Calculated properties

r2SCAN+rVV10 run on clean InAs(110), reaction PH2C(CH3)3(g) → PHC(CH3)3* + H* (dissociative adsorption; PHC(CH3)3 goes to the In atom and H to the As atom) at two bonded surface atoms (bare In and bare As), 1.57 nm² cell finished: TS distance between the P and In atoms that become bonded = 2.56 Å, TS distance between the H and As atoms that become bonded = 1.71 Å, TS bond length of the P–H bond that is cleaved = 1.89 Å, lower limit of the transition-state imaginary frequency = 668 cm^-1